Crystal  Space group  System  Theory  Energy relative to the unstrained cell [meV/atom]  Mean in-plane stress, positive in tension [GPa]
BiVO4  P4/nbm  -2% biaxial strain in the (001) plane  MACE-MPA-0 (machine-learned potential)  5.103  -3.166